Crystal  Space group  System  Theory  Remark  Result
ZnEt2 adsorbed on chlorinated rutile TiO2(110), with 2.6 terminal Cl and 2.6 bridging Cl per nm²  -  intact molecule, surface coverage 0.87 nm^-2  ωB97M-V//r2SCAN+rVV10  not checked against measurements; depends on the slab's thickness; at best metastable, as a reacted form is lower in r2SCAN+rVV10  adsorption energy, negative when adsorption is favourable -1.03 eV
[Ga(S2O3)(H2O)5]⁺(aq)  -  octahedral, singlet, ligand bound by 1 S; ligand, in any protonation state: thiosulfate  ωB97M-V/SMD//B3LYP-D4 with no outer waters  -  Wiberg bond order of the Ga–S bond to the ligand 0.80; WBI_min(Ga–OH2) 0.37; WBI_max(Ga–OH₂) 0.39
a-SiO2 with 4.1 Si-CH3 groups/nm²  -  etch step (*O)2Si(CH3)2 + HF(g) + HF(g) → (*O)2SiF(CH3) + CH4(g) + HF(g) (HF replacing CH3, with a second HF as the proton's relay), Si site with initial bond lengths Si-O 1.64, 1.65 Å and Si-C 1.84, 1.85 Å, breaking the 1.85 Å bond, 1.45 nm² cell  rev-vdW-DF2//r2SCAN+rVV10  not checked against measurements; a better way to the gas may need less; may include the release of crowding strain; one patch of a glass that a learned potential made; one site of one small amorphous model  ΔE for desorbing both volatile reaction products 0.50 eV
elementary step AlH2I* → AlH2* + I* at the Al/Ni-terminated (110) surface of NiAl  -  -  rev-vdW-DF2  this method missed its lab check  E_a from the adsorbed reactant 0.05 eV; transition-state level on the energy profile, with the gas-phase reactant as zero -2.04 eV
loss of one F atom from adsorbed AlFI to the surface, forming AlI* and F*, on Al-terminated Al3Ta(110)  -  -  rev-vdW-DF2  -  Al-F separation at the saddle point for the dissociating bond 2.54 Å; magnitude of the imaginary vibrational wavenumber at the saddle point, slab kept rigid 111 cm^-1; net atomic Bader charges summed over the adsorbate in the transition state -0.80 e; ZPVE correction to the forward barrier height -0.02 eV
r-TiO2 (rutile phase)  -  (100) film coherently strained to WO2, space group C2, axes of the ideal rutile cell, single domain at 0 K and constant strain  LDA  the same calculation in r2SCAN+rVV10 missed its lab check; one mode may be slightly unstable; undoped rutile TiO2 comes out much too soft  avg. static dielectric constant κ 133; zero-frequency dielectric constant for E ⊥ film plane 79.8; static k-value in the a direction 79.8; ε_b(0) 148; static k value in the c direction 170
Cl substituting for Co at the coincidence interface of Si-terminated CoSi2(111) with two sheets of graphene  -  1.10 nm² per solute atom, 3:7 coincidence of surface unit cells, 10.9° in-plane rotation, strain in graphene of 0.1% and 0.1%  rev-vdW-DF2  the same calculation in r2SCAN missed its lab check; an idealized interface, with no sites tried inside the graphene  ΔW_sep per solute atom (Rice-Wang), solute on the CoSi2 fracture surface, negative for embrittlement -0.71 eV
amorphous In-Ga-Zn oxide (In:Ga:Zn = 4:2:3)  -  O atom (bonded to 1 In, 2 Ga and 1 Zn; 2.97 Å from the defect) at an O vacancy holding one H (charge -1; as H on metal; the missing O was bonded to 1 In, 1 Ga and 2 Zn; nearest metals In at 1.4 Å, In at 2.1 Å, In at 2.1 Å, Zn at 3.0 Å and Ga at 3.4 Å)  r2SCAN  not checked against measurements; a learned potential made the glass; metals trap two of the electrons, and in HSE06 such forms are almost never as stable as charge +1; without the cell's charged background, about 0.2 eV higher per unit of positive charge; with the core hole its sign may differ  O 1s binding energy shift in the initial-state approximation, relative to the O mean in the pristine film 0.89 eV; ΔE_B(O 1s, initial state) with respect to the same site in the defect-free cell -0.08 eV
gas-phase formation of ZrHF3 and SiH3SiH2F from ZrF4 and Si2H6 via ligand exchange  -  -  PBE0-D3(BJ)//ωB97X-D3(BJ)  not checked against measurements  enthalpy of reaction at 298 K 107.2 kJ mol⁻¹
the aqueous cleavage of the Al-O bond of Al(OH)2(H2O)-OSi(OH)3 (a cluster model of a silicate of Al) by HF with H3O⁺  -  3 further explicit waters, etchant at 1 mol/L, its parts already together, a path on which the metal first binds the new group  ωB97M-V/C-PCM//B3LYP-D4  this method missed its lab check; the change with temperature is unreliable; the metal has fewer neighbors than in many solids, so may react far more easily than its film; the metal may hold too few waters; ωB97M-V's barriers on metals are below measured ones; forms with a further bridge, which can be much lower, were left out  log10 of the per-bond transition state theory rate in s⁻¹ at 80 °C with 1 M preformed etchant complex -0.9
nitrogen adatom on tantalum (110)  -  -  RPBE  not checked against measurements  adatom adsorption energy, E_ads = E(slab+atom) − E(slab) − E(atom) -7.791 eV
H_O (one H on an O site) in amorphous In-Ga-Zn oxide with In:Ga:Zn = 5:1:6  -  in charge state +1, with hydrogen bound to three indium atoms (1.71, 2.25, 2.45 Å) and 2.37 Å from the nearest oxygen  r2SCAN  a learned potential made the glass; this method's wavenumbers just missed their lab check  highest H vibrational frequency in the harmonic approximation 1825 cm^-1; net Bader charge of H -0.42 e
fluorinated α-Al2O3(0001), with 15.3 bridging F per nm²  -  etch step *AlF3 + *O + HF(g) + HF(g) → *AlF3-F + *O-H + HF(g) (HF splitting its H-F bond over AlF3 and O, with a second HF as the proton's relay), in-plane supercell area: 1.37 nm2  RPBE//r2SCAN+rVV10  not checked against measurements  E_ads of both molecules together before reaction (negative if bound) -0.10 eV
an isolated pair of neutral Li and Ga atoms  -  lowest electronic state found, head-on collision, by centre-of-mass energy  scalar-relativistic CCSD(T)  not checked against measurements  distance of closest approach at 1000 eV 0.2686 Å; distance of closest approach at 3000 eV 0.1596 Å
bare Cu(111) surface  -  reaction PhNMe2 → C8H10N* + H* (by C-H scission; PhNMe2 = N,N-dimethylaniline), 0.88 nm² periodic slab model  r2SCAN+rVV10  -  Bader charge of the reacting C atom at the transition state 0.45 e; Bader charge of the reacting H atom at the transition state -0.23 e
Mo3Si  Pm-3n  Mo vacancy  r2SCAN  -  point-defect relaxation volume from a 216-site supercell calculation -6.1 Å³; minimum distance between the vacant lattice site and Mo 2.26 Å